Within r²SCAN, monoclinic SnZnSi2O6 (C2/c, monoclinic) ((100) in-plane biaxial strain of +2.25%, no out-of-plane cell relaxation) is found to have an average electron effective mass of 1.13 m₀.
A nanosheet of GeSb2Te4 was studied in GGA-PBEsol, where its average electron effective mass equals 0.09 m₀.
monoclinic hafnium titanium oxide (HfTiO4) (Pc, monoclinic) (ε_[100] = +0.5%, uniaxial) was studied in GGA-PBE (remark: doubtful: the differences between the cells may be largely numerical noise or rounding), where its average electron effective mass equals 2.01 m₀.
monoclinic GeSi2O6 (C2, monoclinic) was studied in r²SCAN, where its average electron effective mass equals 0.53 m₀.
tetragonal strontium gallium tantalum oxide (Sr2GaTaO6) (I4/m, tetragonal) (biaxial ε∥ = +1%, (001) plane) was studied in mBJ, where its average electron effective mass equals 1.67 m₀.
Within WC, a nanosheet of palladium sulfide (PdS2) is found to have an average electron effective mass of 0.86 m₀.
Within DFT-LDA, monoclinic scandium tantalum oxide (ScTaO4) (P21, monoclinic) (biaxial ε∥ = +1.5%, (100) plane) is found to have an average electron effective mass of 1.71 m₀.
SnGe3Se3Te (Pm) was studied in SCAN (remark: doubtful), where its average electron effective mass equals 0.23 m₀.